According to transition-state theory on r2SCAN+rVV10 (no better than guessing on published processes), the initial uptake of bis(cyclopentadienyl)dihydridomolybdenum after the inhibitor acetylacetone (enol) (100 Pa; a layer with a one-molecule gap in each cell wherever it stays) on Mo(110) (clean) vs. a-SiO2 (4.1 OH nm⁻²) (precursor supplied at 10 Pa) (remark: this method missed its lab check on sticking probabilities; first steps on ideal surfaces, not a film's selectivity; one patch of a glass that a learned potential made; the slab has a lower form; this approach missed its lab check on selectivity; uptake on Mo(110) may be too high; uptake on SiO2 may be too high) has a log10 uptake rate on Mo(110) minus log10 uptake rate on SiO2 at 350 °C of -5.7.